DFT results

r2SCAN shifted to the HSE06 gap with spin–orbit coupling gives BiRbS4Si (P21/c, #14) a computed absorption onset relative to the band gap of 0.15 eV, a direct absorption edge (α = 10 μm⁻¹) of 2.63 eV, a 589 nm absorption coefficient due to k-conserving transitions of 0.00 per μm and a theoretical maximum power conversion efficiency of a 0.5 μm thick solar cell from direct absorption of 13.1 %.
r2SCAN shifted to the HSE06 gap with spin–orbit coupling gives PbTe (lead telluride) (Cm, #8) a RI (long-wavelength limit) of 4.19, an optical dielectric constant of 17.5, a 589 nm refractive index of 4.78, a long-wavelength birefringence of 0.501, a birefringence (λ = 589 nm) of 0.440 and a direct absorption edge (α = 1 μm⁻¹) of 0.82 eV. As measured, PbTe (Fm-3m) has a refractive index of 5.7 (infrared) and an electronic permittivity of 33.4 (5e+17 carriers per cm³, 300 K, p-type).